Calculated properties

## sapphire (Al$_{2}$O$_{3}$), point defect Na$_\text{Al}$, charge +1, spin 3/2, about C3 symmetry, nucleus: Al with 6 O at 1.85 to 1.97 Å, 2.92 Å from the atom with the most spin, mean of 3 alike
HSE06 results
remark: the ground state is unsure; the isotropic part lacks core polarization
isotropic ²⁷Al HFCC: -2.41 MHz
axial part b of the aluminum-27 hyperfine interaction (A∥ = A$_{iso}$ + 2b): 0.27 MHz

## initially bare cubic TaN(100), then modified (N replaced by O: 1.3 per nm²), recoil ejection of O from the surface, outermost O atom with 1 O-Ta bond to the surface, recoil along the outward surface normal, 0.77 nm² cell, 0 K
RPBE on r²SCAN geometries results
remark: not checked against measurements; may be of another electronic state than r2SCAN's
energy to remove a neutral O atom to infinity without relaxation: 8.53 eV

## ZrO$_{2}$:Ca (Pca2₁, 6.25% cation-site substitution, 3.12% of O sites vacant for charge balance), one Zr$_{30}$Ca$_{2}$O$_{62}$ quasi-random supercell as a single-domain (001) film, equibiaxial strain of 0%, Voigt axes set with 1 on the long axis and 3 on the polarization vector counted from the fluorite structure
PBEsol results
remark: not checked against measurements; the polar phase is strongly distorted
elastic constant C$_{44}$: 68 GPa
elastic constant C$_{55}$: 60 GPa
elastic constant C$_{66}$: 79 GPa

## diamond-cubic Ge (space group Fd-3m), C on Ge's site next to Si on Ge's site, at the measured lattice, charge 0, C3v symmetry, local vibrational mode: the 2nd highest of 4, 2-fold degenerate
r2SCAN results
kinetic energy distribution (KED) fraction for the C atom in the defect: 0.90
kinetic energy distribution (KED) fraction for the Si atom in the defect: 0.06

## InGaZnO4 (space group P2/m), Sn on In's site next to interstitial O, with its cations ordered, on the In site with 6 O neighbours at a mean 2.19 Å, net spin 1 μB at charge 0 and 0 μB at charge -1
HISS results
remark: one charge is never the lowest (negative U); it has rearranged away from the named sites; the pair isn't bound at some charges; the carrier changes its orbital on the way; one vibration describes it poorly; from an extrapolated curve; such barriers missed their lab check, and real ones can be far lower
classical activation energy for hole capture at charge -1, from the CC diagram: 0.40 eV

## Ru at the Σ9 (221)[1-10] symmetric tilt grain boundary in fcc Ir, substituting for Ir, 4.51 solute atoms per nm²
r2SCAN results
closest Ru-Ir approach: 2.66 Å
shortest ruthenium-ruthenium distance: 2.72 Å
Bader charge q$_{B}$ of the Ru impurity: 0.37 e
additional expansion perpendicular to the boundary plane vs. the clean boundary: -0.02 Å

## amorphous indium gallium zinc oxide with an atomic ratio of In:Ga:Zn = 2:3:1, In atom (with a share of the trapped electrons; neighbours O at 2.18, 2.19, 2.23 and 2.24 Å; nearest metal Ga at 2.69 Å; 3.87 Å from the defect) at an O vacancy holding one H (charge -1; as H on metal; the missing O was bonded to 1 In, 1 Ga and 2 Zn; nearest metals Zn at 1.8 Å, Zn at 1.9 Å, Ga at 2.1 Å, In at 2.4 Å and In at 3.4 Å)
HSE06 ΔSCF on r²SCAN geometries results
remark: not checked against measurements; a learned potential made the glass; metals trap two of the electrons, and in HSE06 such forms are almost never as stable as charge +1; without the cell's charged background, about 0.2 eV higher per unit of positive charge
XPS chemical shift ΔE$_{b}$ of the In 3d level relative to its mean in the defect-free film: -0.67 eV

## CH$_{3}$C(O)CHC(CH$_{2}$)O* → CH$_{3}$CCHC(CH$_{2}$)O* + O* on the Ni/Si-terminated NiSi(010) surface (lattice parameters b < a < c)
r²SCAN+rVV10//rev-vdW-DF2 results
remark: the same calculation in rev-vdW-DF2 missed its lab check
E$_{TS}$ − E$_{IS}$, with the adsorbed reactant as initial state: 1.47 eV

## 4H-SiC (11$\bar{2}$0), clean, surface C atom (bonded to 3 Si, and to C of the adsorbate; 0.1 Å above the adsorbate-free surface's top heavy atom) beside intact adsorbed acetic acid, surface concentration Γ = 0.93 nm⁻²
r²SCAN ΔSCF on r²SCAN+rVV10 geometries results
remark: at best metastable, as a reacted form is lower
C 1s core ionization energy (relative to the vacuum level of the surface with no adsorbate, calibrated using one experimental peak): 289.00 eV
C 1s BE shift from the substrate signal: 1.19 eV
initial-state term of ΔE$_{B}$(C 1s) relative to the substrate line: 1.16 eV
final-state contribution to the C 1s core-level shift relative to the substrate peak: 0.03 eV

## the gas-phase protolysis ReCl5 + H2O2 → Re(OOH)Cl4 + HCl
PBE0-D3(BJ)//ωB97X-D3(BJ) results
remark: the same calculation in ωB97M-V missed its lab check on activation energies; strong spin-orbit coupling is left out
activation enthalpy ΔH‡ at 298 K for the triplet pathway from isolated reactants: 6.0 kJ mol⁻¹

## monoclinic ZrO$_{2}$ (space group P2$_{1}$/c), N$_\text{O}$-Nb$_\text{Zr}$ complex, charge -1, spin 1/2, on the O site with 4 Zr at a mean 2.21 Å, about C1 symmetry, nucleus: Nb with 6 O at 2.03 to 2.28 Å and 1 N at 2.04 Å, part of the defect and with the most spin
r²SCAN on HSE06 geometries results
remark: transition-metal guests' couplings missed their lab check; the orbital term is left out, and may be large; in a test radical the isotropic part was over 25% off the all-electron value
anisotropic hyperfine constant b of ⁹³Nb (A∥ = a + 2b): -82.3 MHz

## the reaction SiH2I2* → SiHI2* + H* on Si-terminated tetragonal WSi2(112) precovered with 6.4 Br per nm², 1.24 nm² cell
RPBE//rev-vdW-DF2 results
remark: the layer has a lower arrangement that the search missed; the surface itself rearranges; the layer rearranges into a higher form than its reference, and a lower one may exist; it binds differently on the clean surface
transition-state energy relative to that on the clean surface, both referenced to the gas phase: 2.66 eV